HSE06 run on wurtzite AlN (space group P6_3mc), C incorporated on the N sublattice next to Mg incorporated on the Al sublattice finished: binding energy E_b for Fermi level in the middle of the gap (energy cost of separating the pair) = -0.69 eV, binding energy E_b for Fermi level at the conduction band minimum (energy cost of separating the pair) = -0.96 eV, binding energy E_b for neutral defects (energy cost of separating the pair) = 1.03 eV
HSE06 run on bixbyite In2O3 (space group Ia-3), Sn on In's site next to a vacancy of O finished: metastable (+3/+2) triple donor level above the valence band = 2.19 eV, metastable (+3/+2) triple donor level below the conduction band = 0.41 eV, metastable (+2/+1) double donor level above the valence band = 2.05 eV, metastable (+2/+1) double donor level below the conduction band = 0.56 eV
r2SCAN run on cubic Nb6MnRh(211) surface (space group Pm-3), top layer 2 Nb, then Nb2MnRh finished: Nb surface-atom displacement along the outward normal, referenced to the slab center = -0.25 angstrom
r²SCAN with HSE06 band edges run on TmMoO4F (space group C2/m), interstitial H, in the growth that favours it most finished: formation energy ΔE_f with the Fermi level at the center of the bandgap = 0.21 eV